Simulation summary

compound	case	theory	clamped-ion piezoelectric constant e33 [C/m²]	internal-strain part of the piezoelectric constant e33 [C/m²]	clamped-ion elastic constant C33 [GPa]
polar orthorhombic (Pca21) ZrO2 with Ge on 3.12% of the cation sites and Ce on 3.12% of the cation sites	at zero stress, single quasirandom Zr30GeCeO64 supercell without domain walls, tensor axes: 1 long axis, 3 along P (P = 0 in fluorite)	r2SCAN+rVV10	0.63	-2.42	424
wurtzite Zn0.67Mg0.33O with Na on 8.33% of the cation sites and compensating vacancies on 4.17% of the O sites	stress-free, one quasi-random Zn28Mg16Na4O46 cell, single domain	r2SCAN+rVV10	-0.38	1.88	266